Computed values

1. Hf$_3$Ni$_4$Bi$_4$ [I$\bar{4}$2m]: r²SCAN with spin–orbit coupling spin splitting of the valence band 31 meV, VB spin-splitting coefficient α 0.53 eV Å, spin-splitting energy ΔE (CB) 13 meV, spin-splitting parameter α of the conduction band 0.43 eV Å